First-principles data

As2Se3 (amorphous), reaction As-Se + HCl → As-Cl + H-Se of one molecule with one As-Se bond, one representative site, d(As–Se) = 2.42 Å, ∠As–Se–As = 100°, attacked As bound to 3 Se, leaving Se to 2 As | transition-state theory on r2SCAN+rVV10 (remark: not checked against measurements; a learned potential made the glass; may be several orders of magnitude too high; a higher saddle may lie on the way; no tunnelling or back reaction) | log10 of the rate constant in s⁻¹ from the pre-reaction complex at 25 °C: 6.0 | log₁₀ of the pseudo-first-order rate constant per bond in s⁻¹, in equilibrium with gas at 1 bar and 25 °C: -15.5
wurtzite AlN (P63mc), Li on Al's site, charge -1, spin 1/2, about C3v symmetry | DFT-HSE06 | total spin population on the Al atoms: 0.00 electrons | total spin population on the Li atoms: 0.02 electrons | total spin population on the N atoms: 0.98 electrons
cleavage of the Si-H bond of SiH(CH3)2-H (a cluster model of hydrogen-rich SiC or SiCO) by OH⁻ in aqueous solution, plus 3 explicit H2O, etchant conc. 1 M, proceeding associatively | PBE0-D3(BJ)/SMD//B3LYP-D4 (remark: this method missed its lab check) | effective activation Gibbs energy at 25 °C (maximum rise above the lowest preceding minimum, reactants included): 77.0 kJ mol⁻¹ | common logarithm of the transition-state theory (TST) rate per bond per second in 1 molar etchant at 25 °C: -0.7
amorphous InGaO_x (In/Ga = 2/1), O atom (bonded to 2 In and 1 Ga at 1.85 to 2.11 Å), pristine, quenched model 6 | DFT-r2SCAN (remark: such values missed their lab check; a learned potential made the glass) | C_Q(¹⁷O): 5.33 MHz | EFG asymmetry parameter η: 0.32
Ti-for-Sc substitution at the coincidence-type interphase boundary between (111)-oriented Al3Sc and (0001)-oriented Ru, energetically preferred site, coverage of one solute per 0.87 nm², surface cells matched 3:13, misorientation 16.1°, Ru in-plane strains 2.7% and 2.7% | DFT-r2SCAN (remark: an idealized interface, with no sites tried inside the Ru) | distance from the Ti solute to the nearest Ru atom: 2.75 Å | distance from the Ti solute to the nearest Al atom: 2.76 Å | net Bader charge of the Ti solute: 1.09 e | atomic volume of the Ti solute (Voronoi): 15.5 Å3
chlorine incorporated in place of oxygen in an amorphous Ga-Zn-O network (Ga-to-Zn ratio of 5 to 1), O site originally coordinated by two Ga at 1.81 and 1.92 Å and one Zn at 2.02 Å | DFT-HSE06 (remark: a learned potential made the glass; not checked against measurements; one site in one model) | V_O filling energy per ½Cl2 (charge 0 vacant, +1 occupied, εF at the CBM, negative if energy is released): -0.63 eV | V_O filling energy per ½Cl2 (charge +2 vacant, +1 occupied, εF at the CBM, negative if energy is released): -2.00 eV
alpha-quartz SiO2 (P3221), As on Si's site next to Zr on Si's site, charge 0, spin 1/2, about C1 symmetry, nucleus: Zr with 5 O at 1.92 to 2.84 Å, part of the defect, 3.25 Å from the atom with the most spin | r2SCAN on HSE06 geometries (remark: this charge is never the stable one) | ⁹¹Zr nuclear quadrupole coupling constant (NQCC): 43.4 MHz | Voronoi spin population of the atom: 0.000 electrons
ZrC (zirconium carbide) (Fm-3m, cubic), Cd diffusing by the vacancy mechanism, C-site substitutional–vacancy pair, vacancy also on the C site | PBEsol on r2SCAN geometries (remark: not checked against measurements; activation energies built on it missed their lab check) | Em (3D): 3.27 eV | highest transition-state energy among the impurity hops, referenced to the ground-state impurity–vacancy complex: 2.15 eV
the gas-phase silylation Ti(CH3)2Cp2 + Si2H6 → Ti(SiH3)(CH3)Cp2 + SiH3CH3 | ωB97X-D3(BJ) | activation entropy ΔS‡ at 298 K and 1 bar for the singlet pathway from isolated reactants: -170.8 J/(mol K) | ZPE correction to the singlet barrier height measured from the isolated reactants: 5.4 kJ mol⁻¹
ordered Ga0.75Al0.25P (P-43m, cubic), Ca at the Ga position (Ca_Ga), ordered alloy | DFT-r2SCAN | net atomic charge of Ca from Bader analysis, defect charge state 0: 1.42 e | net atomic charge of Ca from Bader analysis, defect charge state -1: 1.41 e
interstitial H in amorphous In-Sn-Zn oxide (In:Sn:Zn = 4:1:1), 150-atom sample no. 5, Fermi level at the conduction band minimum, against ½H2 | HISS (remark: a learned potential made the glass; not checked against measurements; includes a lasting rearrangement of the glass) | formation energy of a hydroxyl with two nearby trapped electrons at the most stable site in charge state -1: -0.06 eV
hydroxylated bixbyite In2O3(111), with 3.4 bridging OH per nm², surface O atom (bonded to 3 In; accepting an H bond from N; 0.4 Å below the adsorbate-free surface's top heavy atom) beside reacted Hf(NEtMe)4 (turned into C12H33HfN4 (with H from the slab, on O)), coverage 0.56 per nm² | HSE06 ΔSCF on r2SCAN+rVV10 geometries (remark: its lab check passed, but had no case like this; other products may be lower) | O 1s BE (vs. E_vac of the adsorbate-free surface, one-point calibration to experiment): 533.40 eV | XPS chemical shift of O 1s from the substrate component: -0.43 eV